Simulation summary

Task: estimate the rev-vdW-DF2 result for the reaction Rh(CH2CHCH)* → Rh* + CH2CHCH* on Al/Rh-terminated RhAl(110) precovered with 11.9 Al per nm² (1.01 nm² cell) (remark: the saddle has no imaginary mode on a rigid slab; the surface itself rearranges).
Answer: rhodium-carbon distance in the activated complex (bond being broken) 3.34 Å and change in forward activation energy on including zero-point energy -0.01 eV

Q: What does r²SCAN+rVV10 give for polar orthorhombic (Pca21) ZrO2 with N on 3.12% of the anion sites and compensating vacancies on 1.56% of the O sites ((001) film at +2% biaxial strain, Zr32O61N2 cell, uniform polarization reversal through the tetragonal structure) (remark: the tetragonal structure is distorted)?
A: The V/N_cation at the transition state is 35.23 Å3 and the theoretical band gap (at the transition state) is 3.64 eV.